{"formula": "Nb4TaMo", "sg": "P-3m1, No. 164", "xc": "DFT-PBEsol", "product of resistivity and electron mean free path in the ab plane [10⁻¹⁶ Ω m²]": 5.584, "ρ0λ along c [10⁻¹⁶ Ω m²]": 5.309, "Hill-averaged Poisson ratio": 0.406, "longitudinal acoustic velocity (polycrystalline average) [km/s]": 4.916, "shear sound speed (polycrystalline) [km/s]": 1.955, "elastic Debye temperature θD [K]": 255.9}
{"formula": "CuCdAlS3", "sg": "Cm, No. 8", "xc": "DFT-r2SCAN", "lattice constant a [angstrom]": 12.82, "cell parameter along the b axis [angstrom]": 3.834, "length of lattice vector c [angstrom]": 5.531, "D_calc [g/cm^3]": 4.045, "average distance from each atom to its closest neighbor [angstrom]": 2.300, "conventional unit cell angle β [°]": 115.4}